First-principles data

Experimentally, ZnO (Fm-3m) has a density of 6.91 g/cm³ (rock salt). Experimentally, ZnO (wurtzite, P63mc) has a band gap of 3.37 eV (bulk). B3LYP predicts that B1 zinc(II) oxide has a theoretical direct band gap of 3.98 eV, a theoretical density of 6.70 g/cm^3 and an energy above the convex hull of competing phases of 204 meV per atom.
DFT-r2SCAN predicts that the (110) surface of Ba6AgO2 [C2/c] has a surface energy γ of 0.3 J/m^2.
DFT-PBEsol gives Sc4SbTe3 [Cmmm] a rigidity modulus of 35 GPa and an elastic modulus (E) of 89 GPa.
DFT-r2SCAN gives B2CS [I-42d] a rigidity modulus of 224 GPa and an elastic modulus (E) of 502 GPa.
DFT-HSE06 gives GaSiO3 [I4_1/a] a theoretical band gap of 4.4 eV.
r²SCAN+rVV10 gives Ca2Pd3 [Immm] a rigidity modulus of 29 GPa and an elastic modulus (E) of 78 GPa.
DFT-r2SCAN predicts that ScSbTe3 [R3m] has an optical permittivity ε_opt of 17.97.
DFT-r2SCAN gives MgBe2S3 [Cc] a LTC in the direction of easiest heat flow at 300 K from the phonon Boltzmann equation at the r2SCAN level of 22.50 W/m-K and an increase in κL from natural abundance to isotopically pure at 300 K in r2SCAN of 2.54 %.
r²SCAN with independent particles and G0W0's gap, at long wavelengths predicts that NaSi2N3 [Cmc21] has a static birefringence Δn (IPA) of 0.047 and a static refractive index in the independent-particle approximation of 1.88.
DFT-r2SCAN gives GaK3S3 [P2_1/c] a static relative permittivity of 10.
In the lab, TeO2 (phase not stated) shows a refractive index of 2.26 (single crystal, at 630 nm, anomalous Bragg diffraction geometry). In the lab, TeO2 (tellurite, Pbca) shows a size of the birefringence of 0.35 (single crystal, at 671 nm). HSE06 with independent particles, at long wavelengths gives TeO2 (tellurium(IV) oxide) [P2_12_12_1] (wavelength: 532) a HSE06 independent-particle refractive index in the long-wavelength limit of 2.11 and a zero-frequency IPA birefringence from the HSE06 band structure of 0.074.
r²SCAN+rVV10, harmonic gives AlAgSeS [I2_12_12_1] a lowest zone-centre optical mode frequency calculated with r2SCAN (negative if imaginary) of 10 cm⁻¹, a largest vibrational wavenumber at the Brillouin-zone centre (r2SCAN, LO shift omitted) of 437 cm⁻¹, a lowest r2SCAN phonon frequency at zone-boundary points q = G/2 (negative if imaginary) of 24 cm⁻¹ and a r²SCAN maximum phonon frequency ω_max of 475 cm⁻¹.
r²SCAN+rVV10, from the Fermi surface predicts that SnNi2Mg2 [P-3m1] has an average unscreened plasma frequency of 5.81 eV.
DFT-HSE06 gives Ag5YSr2Se6 [C2/m] a theoretical band gap of 2.0 eV.
DFT-HSE06 gives LaCs3Sb2O6 [P-3m1] a theoretical direct band gap of 4.04 eV.
DFT-r2SCAN predicts that a Hg4MgTe5(100) slab [I-4] has a surface energy γ of 0.1 J/m^2.
HSE06 with spin-orbit coupling gives SnSbSe [C2/m] an E_inv (HSE06, negative for inverted bands) of 1.34 eV, a SOC-included electronic gap at the HSE06 level of 0.39 eV and a topological gap (HSE06) of 0.00 eV.
r²SCAN's bands fitted to HSE06's (with spin-orbit coupling) gives AlHg2CuS4 [I-4] (temperature: 600, bands: hse06, carriers: holes, doping: 19) a HSE06 band gap of the underlying bands, including spin–orbit coupling of 1.33 eV.
DFT-r2SCAN predicts that the (10-3) surface of Ag2NiF6 [P21/c] has a vacuum work function of 7.0 eV.
r²SCAN+rVV10, from the Fermi surface gives Bi2Zr [Pnnm] an average unscreened plasma frequency of 1.53 eV.
Boltzmann equation in r²SCAN gives MnLaSbO6 [P-31c] (temperature: 300) (remark: without scattering by spins) a directionally averaged lattice contribution to the thermal conductivity at 300 K (DFT, r2SCAN) of 7.27 W/m-K, a lowest directional κL at 300 K (r2SCAN, phonon BTE) of 5.94 W/m-K and a κL,max/κL,min at 300 K (r2SCAN, BTE) of 1.34.
DFT-r2SCAN predicts that Rh5VMg2B2 [P4/mbm] has a theoretical density of 8.31 g/cm^3, an energy above the convex hull of competing phases of 4 meV per atom, a cohesive energy of the solid of 5.35 eV atom⁻¹ and a N(EF) of 0.27 per eV per atom.
linear response in r²SCAN gives Sc3RuSi3 [C2/m] (spin-orbit: if heavy) an electron-phonon coupling constant of 0.26.
DFT-r2SCAN gives a Sn4Mn6YGe2(10-11) slab [P6/mmm] a vacuum work function of 4.4 eV.
DFT-r2SCAN predicts that ScLu3 [P6_3/mmc] has a theoretical density of 8.39 g/cm^3, an energy above the convex hull of competing phases of 9 meV per atom, a cohesive energy of the solid of 4.25 eV atom⁻¹ and a N(EF) of 0.82 per eV per atom.
Boltzmann equation in r²SCAN gives Hf5K4O12 [P-3m1] a fraction of the phonon thermal conductivity carried by interband tunneling at 300 K (r2SCAN BTE) of 13.40 %, a κL,max/κL,min at 300 K (r2SCAN, BTE) of 1.44, a lowest directional κL at 300 K (r2SCAN, phonon BTE) of 3.11 W/m-K, an average relative linewidth ⟨Γ/ω⟩ at 300 K from the r2SCAN phonon Boltzmann equation of 2.77 % and a directionally averaged lattice contribution to the thermal conductivity at 300 K (DFT, r2SCAN) of 4.01 W/m-K.
PBE0, of the electrons alone, at long wavelengths gives Zn2SrO3 [Cmc2_1] a refractive index anisotropy (Δn) of 0.018 and a refractive index (RI) of 1.854.
DFT-r2SCAN predicts that ThTlF5 [P2_1/c] has a heat of formation of -3.8 eV atom⁻¹.
DFT-r2SCAN gives SrCa2Ga4 [Immm] a theoretical density of 4.06 g/cm^3, an energy above the convex hull of competing phases of 12 meV per atom, a cohesive energy of the solid of 3.02 eV atom⁻¹ and a N(EF) of 0.54 per eV per atom.
r²SCAN+rVV10 predicts that CdHg2S3 [Cc] has a theoretical band gap of 0.3 eV.
DFT-HSE06 gives Ca3Al2O6 (C3A) [R-3] a theoretical band gap of 4.9 eV.
r²SCAN+rVV10 gives an Os2ThGe2(001) slab [I4/mmm] a surface energy γ of 1.6 J/m^2.